Formula	System	Theory	Remark	Mean length of the stretching bonds [Å]	Cartesian force constant between the bond's two atoms (along the bond) [eV/Å²]
α-cristobalite SiO2(101) with a trimethylsiloxy grafting density of 2.4 nm⁻² and 2.4 OH groups per nm²	band of the symmetric C-H stretch of CH3 bonded to Si (3 modes per cell) at the reacting site before the step O-H* + HfCl4 → O-HfCl3* + HCl, cell area 1.6 nm²	r2SCAN+rVV10	one of several forms of this termination	1.094	30.1